Computed values

- Cl at the Σ9 (114)[1-10] symmetric tilt grain boundary in fcc Ir, substituting for Ir, 3.19 solute atoms per nm²: DFT (r2SCAN) (remark: a lower structure may exist) d_min(Cl-Ir) 2.36 Å, nearest-neighbor Cl-Cl distance (shortest) 2.72 Å, net Bader charge of the Cl solute atom -0.31 e, expansion normal to the boundary relative to the clean boundary 0.10 Å